DFT results

r²SCAN predicts that an added Li atom in a-Ru₈₀P₂₀ (relaxation started from the biggest holes in the network, averaged over sites) (remark: a learned potential made the glass) has a Bader effective charge of Li at the easiest hop's saddle, positive for electron loss of 0.82 e, a VB(Li) at the TS of the lowest-Ea hop of 2.6 Å3, a magnetic moment of Li at the saddle point of the jump with the lowest migration barrier of 0 Bohr magnetons and a dNN(Li) at the saddle point of the lowest-barrier hop of 2.26 Å.